{"compound": "PuCoSrO₅", "space_group": "C2/c, monoclinic", "method": "r²SCAN+U", "enthalpy of formation [eV per atom]": -2.6}
{"compound": "Ni₃Te₂", "space_group": "C2/m, monoclinic", "method": "r²SCAN+rVV10", "enthalpy of formation [eV per atom]": -0.1}